Task: estimate the r²SCAN result for a neutral V-on-Sc antisite in ScV2Ga4 (space group I4/mmm) (28-atom cell, from the pure elements).
Answer: E_f 1.68 eV

Task: estimate the r²SCAN result for neutral antisite Nb on the Al sublattice (Nb_Al) (next to 4 Al, 2 Nb and 6 Ti) in orthorhombic Al₃Co₂NbTi₂ (space group Pmm2) (pure-element reservoirs, 32-atom supercell).
Answer: E_f 0.66 eV

Q: What does HSE give for a neutral Mo vacancy (V_Mo) (site 2 of 2) in tetragonal Mo₄W₃ (space group I4/mmm) (supercell of 35 atoms, under molybdenum-rich conditions) (remark: doubtful: it includes the strain energy of another functional's geometry)?
A: The E_f is 4.02 eV.

Q: What does GGA-PBEsol give for a neutral Al-on-La antisite in La3RhAl3Ge2 (space group P31m) (27-atom cell, from the pure elements)?
A: The E_f is 1.94 eV.

Q: What does PET-OMat-S (machine-learned potential) give for a neutral Zn-on-Ga antisite (site 5 of 6) in ZnGa6SnN8 (space group Pm) (32-atom cell, from the pure elements)?
A: The E_f is 1.55 eV.

Task: estimate the r²SCAN result for a neutral Sn vacancy in CdAl2SnO6 (space group R3) (40-atom cell, from the pure elements).
Answer: E_f 10.38 eV

Task: estimate the GGA-PBEsol result for a neutral Ti vacancy (V_Ti) (11-fold site) in trigonal CoTi₆Se₂ (space group P31m) (pure-element reservoirs, 27-atom supercell).
Answer: E_f 1.90 eV

Q: What does LDA give for a neutral Fr vacancy (V_Fr) in cubic NaFr₂AsBr₆ (space group Fm-3m) (pure-element reservoirs, 40-atom supercell) (remark: doubtful: it includes the strain energy of another functional's geometry)?
A: The E_f is 4.96 eV.

Task: estimate the PET-MAD-S 1.6 (machine-learned potential) result for a neutral In vacancy (V_In) (8-fold site) in monoclinic In₂Au₄Sb (space group P2₁/m) (pure-element reservoirs, 28-atom supercell).
Answer: E_f 1.17 eV

Q: What does r2SCAN+D3(BJ)-ATM give for a neutral O vacancy (V_O) (site 2 of 4) in monoclinic HfGe₃O₈ (space group P2/m) (pure-element reservoirs, 48-atom supercell)?
A: The E_f is 5.27 eV.

Task: estimate the r2SCAN+SOC result for neutral antisite Ta on the W sublattice (Ta_W) in tetragonal Ru₉WTa₂ (space group P4/mmm) (pure-element reservoirs, 48-atom supercell) (remark: doubtful: it includes the strain energy of another functional's geometry).
Answer: E_f -0.76 eV

Q: What does HSE give for a neutral Cr vacancy (V_Cr) in cubic AlCr₄Te₈ (space group F-43m) (pure-element reservoirs, 26-atom supercell) (remark: doubtful: it includes the strain energy of another functional's geometry)?
A: The E_f is 3.06 eV.